Calculated properties

aqueous [Sn(C6H4O2)2(H2O)2] complex, distorted octahedral, singlet, ligand bound by 4 phenolic O; ligand, in any protonation state: catecholate
functional: B3LYP-D4/C-PCM with no outer waters
shortest bond length from Sn to the ligand's phenolic O: 2.039 Å
longest bond length from Sn to the ligand's phenolic O: 2.054 Å
bond length from Sn to water: 2.230 Å

H-containing amorphous SiOCN (11 at.% H, simulated as Si40O40N18C10H14), reaction Si-O + CH3OH → Si-OCH3 + H-O of one molecule with one Si-O bond, site selected as typical, Si–O distance 1.6 Å, first shell of 3 O and 1 C for the attacked Si and 2 Si for the leaving O, Si–O–Si = 120°
functional: PBE0-D3(BJ) on r²SCAN+rVV10 geometries
remark: the glass is a bond-switching model
calculated gap of the cell at Γ (before the molecule comes): 6.46 eV
calculated gap of the cell at Γ (with the molecule beside it, before it reacts): 6.42 eV

Cu replacing Si at the Σ = 9 (221)[1-10] symmetrical tilt grain boundary in C1 (fluorite) CoSi2, 0.79 at/nm² of solute
functional: r2SCAN
shortest Cu-Si distance: 2.24 Å
shortest Cu-Co distance: 2.29 Å
Bader charge of the Cu solute: -0.18 e
expansion normal to the boundary, relative to the clean one: -0.02 Å

non-crystalline In–Ga–Zn oxide with [In]:[Ga]:[Zn] = 5:1:3, O atom (of those within 4 Å) whose 1s level changes most at an O vacancy (charge +2)
functional: r²SCAN with a full core hole
remark: such values missed their lab check; a learned potential made the glass; some sites aren't minima in HSE06; some sites include a lasting rearrangement of the glass
centroid of the O K-edge absorption (over 528 to 548 eV, with 1 eV broadening, calibrated to ZnO's measured peak, mean over 27 sites): 538.38 eV
centroid of the O K-edge absorption (over 528 to 548 eV, with 1 eV broadening, calibrated to ZnO's measured peak, lowest of 27 sites): 537.89 eV
centroid of the O K-edge absorption (over 528 to 548 eV, with 1 eV broadening, calibrated to ZnO's measured peak, highest of 27 sites): 538.78 eV
scatter (1σ) of the centroid of the O K-edge absorption (over 27 sites): 0.23 eV
centroid of the O K-edge absorption (over 528 to 548 eV, with 1 eV broadening, calibrated to ZnO's measured peak, mean over the 6 sites where it's bonded to 2 In and 2 Zn): 538.34 eV
centroid of the O K-edge absorption (over 528 to 548 eV, with 1 eV broadening, calibrated to ZnO's measured peak, mean over the 5 sites where it's bonded to 3 In and 1 Zn): 538.21 eV

ZrSi2 in Cmcm, interstitial S, most stable site, S taken from S2 gas
functional: r²SCAN+rVV10 on rescaled r²SCAN geometries
remark: not checked against measurements
solution energy (without zero-point energy): 2.41 eV
solution energy (with zero-point energy from r2SCAN): 2.43 eV

isolated Cr atom on 2×1-reconstructed Si(100) with each dimer atom capped by one Cl
functional: PBEsol
remark: the same calculation in r2SCAN+rVV10 missed its lab check on barriers; the adatom is metastable, as it's lower once it enters or rearranges the surface; the saddle lies beneath the surface
hopping diffusion barrier in the second easiest direction: 0.293 eV

the aqueous cleavage of the In-As bond of In(OH)2(H2O)-AsH2 (a cluster model of InAs) by HF, 2 further explicit waters, etchant at 1 mol/L, an alternative to the lowest path found, a path on which the metal first binds the new group
functional: ωB97M-V/C-PCM//B3LYP-D4
remark: this method missed its lab check; rough, as a constrained structure stands in for a saddle; the metal has fewer neighbors than in many solids, so may react far more easily than its film; the metal may hold too few waters; ωB97M-V's barriers on metals are below measured ones
Gibbs energy barrier at 25 °C (largest rise from the reactants or any minimum reached first): 117.9 kJ/mol

the gas-phase ligand exchange WO2Cl2 + AlH(CH3)2 → WH(O)2Cl + Al(CH3)2Cl
functional: r²SCAN-D4//ωB97X-D3(BJ)
remark: not checked against measurements
transition-state enthalpy at 298 K (relative to the separated reactants, singlet path, step 2 of 2): -71.2 kJ/mol

Al3Ni2 in P-3m1, No. 164, V_Ni–B complex
functional: PBEsol on rescaled r²SCAN geometries
remark: not checked against measurements; the lowest interstitial has a host atom off its site, which may take a high barrier to reach; in the undisturbed crystal it would dissolve less, bind to vacancies more strongly and perhaps move faster
log10 of the vacancies per host atom needed to trap half of the B (100 °C): -15.9
log10 of the vacancies per host atom needed to trap half of the B (400 °C): -8.7
log10 of the vacancies per host atom needed to trap half of the B (800 °C): -5.3

monoclinic ZrO2 in P2_1/c, No. 14, nitrogen–nitrogen defect pair (NO–NO), charge -1, spin 1/2, on the O site with 4 Zr at a mean 2.21 Å and the O site with 4 Zr at a mean 2.21 Å, about Ci symmetry, nucleus: Zr with 5 O at 2.07 to 2.30 Å and 2 N at 2.12 to 2.26 Å, 2.12 Å from the atom with the most spin, mean of 2 alike
functional: r²SCAN on HSE06 geometries
remark: this charge is never the stable one; the sign means little, as η is near 1
quadrupole coupling eQVzz/h of ⁹¹Zr: 30.3 MHz

S-doped monoclinic ZrO2 (P21/c) with S on 1.56% of anion sites, Zr32O63S cell at its equilibrium lattice parameters
functional: PBEsol
remark: not checked against measurements
calculated band gap (counting any defect levels): 2.89 eV

Al8SbAs7 in F-43m, Ge on As's site, an ordered alloy, on the 24g site with 4 Al neighbours at a mean 2.47 Å
functional: r2SCAN
Bader charge of the Ge atom (defect charge 0): -2.13 e
Bader charge of the Ge atom (defect charge -1): -2.35 e

amorphous In-Ga mixed oxide with a molar In-to-Ga ratio of 2:1, Ga atom (bonded to 5 O; 3.91 Å from the defect) at an O vacancy (charge 0; the missing O was bonded to 2 In and 1 Ga; nearest metals Ga at 1.5 Å, In at 1.9 Å, In at 2.4 Å, In at 3.2 Å and Ga at 3.3 Å)
functional: r2SCAN
remark: such values missed their lab check; a learned potential made the glass
quadrupole coupling C_Q of ⁷¹Ga: 9.3 MHz
field-gradient asymmetry η: 0.87

Si–H bond cleavage in the silicon cluster model Si(SiH3)(OH)2-H by NH2O⁻ in aqueous solution, extra explicit waters: 3, etchant: 1 M, mechanism: associative
functional: ωB97M-V/SMD//B3LYP-D4
remark: this method missed its lab check
Gibbs energy of the reactant complex relative to the separated reactants (25 °C): -26.5 kJ/mol
Gibbs energy of the first transition state relative to the separated reactants (Si-O forms and H transfer, 25 °C): 7.3 kJ/mol
Gibbs energy of the first intermediate relative to the separated reactants (adduct, 25 °C): -13.8 kJ/mol
Gibbs energy of the second transition state relative to the separated reactants (Si-H breaks, 25 °C): 38.8 kJ/mol
Gibbs energy of the second intermediate relative to the separated reactants (with the bond broken and a new group on the center, 25 °C): 5.1 kJ/mol
Gibbs energy of the third transition state relative to the separated reactants (H transfer, 25 °C): 11.7 kJ/mol

ordered Mg₀.₂₅Zn₀.₇₅Se in P-43m, boron-for-zinc substitution, an ordered alloy
functional: HSE06 + a hydrogenic model with r²SCAN's band mass
remark: the host's gap may be too narrow; this method missed its lab check
transition level above valence band (+1/0): 2.61 eV
transition level below conduction band (+1/0): 0.03 eV

amorphous Ga-Zn mixed oxide with a molar Ga-to-Zn ratio of 1:1, Zn atom (bonded to 4 O at 1.96 to 1.99 Å), quenched structure 4, no defects
functional: LAK on r²SCAN geometries
remark: such values missed their lab check; a learned potential made the glass
quadrupole coupling C_Q of ⁶⁷Zn: -8.1 MHz